Simulation summary

- orthorhombic La₇Ni₁₆ [Fmm2, orthorhombic], Pt at the Ni position (6-fold site), 1 in 32: GGA-PBEsol density of states within about 0.4 eV of the Fermi level 0.637 states/eV per atom
- Sc3HfCu2 [P4/mmm], neutral Sc-on-Hf antisite, 24-atom cell: LDA density of states within about 0.4 eV of the Fermi level 1.068 states/eV per atom
- orthorhombic VCr₂Pt₈ [Immm, orthorhombic]: PBEsol+SOC density of states within about 0.4 eV of the Fermi level 0.884 states/eV per atom, largest spin moment on one atom 2.501 μB, largest orbital moment on one atom, in size 0.045 μB
- monoclinic La₄Pd₂Sn₅ [C2/m, monoclinic]: GGA-PBEsol density of states within about 0.4 eV of the Fermi level 0.530 states/eV per atom, shear modulus (Hill average) 34.97 GPa, Young's modulus (Hill average) 90.27 GPa, Poisson's ratio (Hill average) 0.290, longitudinal speed of sound in a polycrystal 3.905 km/s, transverse speed of sound in a polycrystal 2.122 km/s
- monoclinic Y₆AuAg₅ [P2/m, monoclinic]: r2SCAN+rVV10 density of states within about 0.4 eV of the Fermi level 0.635 states/eV per atom
- CuAl2-type iron digermanide, Sb at the Ge position, 1 in 16: HSE density of states within about 0.4 eV of the Fermi level 0.243 states/eV per atom, spin polarisation near the Fermi level 31.88 %, net spin moment of the cell 17.35 μB, largest spin moment on one atom 2.633 μB
- Yb3Pd4 [R-3]: SCAN+rVV10 density of states within about 0.4 eV of the Fermi level 0.351 states/eV per atom
- C49 titanium disilicide, Sb at the Si position (12-fold site), 1 in 36: LDA density of states within about 0.4 eV of the Fermi level 0.323 states/eV per atom
- tetragonal La₂RhNiB₂N₂ [P4̄m2, tetragonal], Al at the B position, 25% Al: BEEF-vdW density of states within about 0.4 eV of the Fermi level 0.374 states/eV per atom
- Zr6FeAs2 [P31m], Ge substituting for As, 1 in 6: LDA density of states within about 0.4 eV of the Fermi level 0.951 states/eV per atom
- orthorhombic Ti₅Ru₆Al [Immm, orthorhombic], neutral H interstitial, 24-atom cell: GGA-PBEsol density of states within about 0.4 eV of the Fermi level 0.271 states/eV per atom
- YPt4Ga2Al [R-3m], In substituting for Al, 1 in 4: LDA density of states within about 0.4 eV of the Fermi level 0.307 states/eV per atom